When HgCaSe<sub>2</sub> [R-3m, No. 166] is calculated with r2SCAN meta-GGA, the ΔE<sub>f</sub> is -1.12 eV per atom.
When Rb<sub>4</sub>H<sub>4</sub>TeS<sub>3</sub> [Cm, No. 8] is calculated with HSE06 hybrid DFT, the atomic volume is 26.7 Å3/atom.